DFT results

[DFT-HSE06] BiY2FeO6 [R3] (remark: not the ground state): shear modulus (Hill average) = 52.38 GPa, Young's modulus (Hill average) = 139.8 GPa, elastic constant C11 = 258.2 GPa, elastic constant C12 = 138.3 GPa, elastic constant C13 = 102.9 GPa, elastic constant C33 = 143.7 GPa
[DFT-r2SCAN] Sn2Ge3S2Se3 [R3m]: lattice constant a = 3.951 Å, lattice constant c = 54.37 Å, density = 5.125 g/cm³, mean distance to the nearest neighbour = 2.662 Å
[HSE06+D3] ScHI2 [R3m], strained +3% in shear between [1-100] and [0001]: mean distance to the nearest neighbour = 2.576 Å, shortest distance from I to its first shell of neighbours = 2.963 Å, longest distance from I to its first shell of neighbours = 2.969 Å
[DFT-PBEsol] Ag2LiSbTe4 [I-42m]: formation energy = -0.13 eV per atom
[DFT-r2SCAN] CsTmO2 [R-3m], using the RbTmO2 cell parameters: largest spin moment on one atom = 1.893 μB
[DFT-r2SCAN] Mo2PtNiSi2 [F-43m]: density of states within about 0.4 eV of the Fermi level = 0.650 states/eV per atom, spin polarisation near the Fermi level = 50.41 %, largest spin moment on one atom = 1.228 μB
[PET-OMat-S (machine-learned potential)] Ti2Nb3Cu5 [P4/mmm]: volume = 14.8 Å³ per atom
[MACE-MPA-0 (machine-learned potential)] Hf4Co [Ibam]: lowest optical phonon at the zone centre (negative if imaginary) = 29.76 cm⁻¹
[DFT-PBEsol] Ge2MnSe4 [C2/m], parallel spins: largest spin moment on one atom = 3.508 μB
[DFT-HSE06] ZrSeTe [I212121], uniaxially strained by +1% along [010], zero transverse strain: calculated smallest direct gap = 2.128 eV, median energy of the optical transitions = 4.678 eV, energy relative to the unstrained cell = 0.148 meV/atom, uniaxial stress, positive in tension = 0.166 GPa
[DFT-r2SCAN] In4AlAsSb4 [R3m]: density = 5.333 g/cm³, mean distance to the nearest neighbour = 2.718 Å, lattice constant a = 4.521 Å, lattice constant c = 55.32 Å, mean distance from the As site to its first shell of neighbours = 2.460 Å
[r²SCAN+D4] C12H10CuN12 [P-1], -0.75% (001) biaxial strain (remark: doubtful): hole mass (harmonic mean over directions) = 3.667 m_e
[rVV10] V2Sn3Se10 [P-3m1], at 8 GPa: calculated band gap = 0.00 eV
[DFT-r2SCAN] PuSe [Pm-3m] (remark: doubtful; without LO-TO splitting): highest zone-center phonon frequency = 113 cm⁻¹
[DFT-r2SCAN] Pt5CuAl4 [P4/mmm], using the Ni5CuAl4 cell parameters: mean distance to the nearest neighbour = 2.456 Å, mean distance from the Pt site to its first shell of neighbours = 2.609 Å
[M05-2X] C14H24Sn2 [C2/m]: calculated band gap = 8.40 eV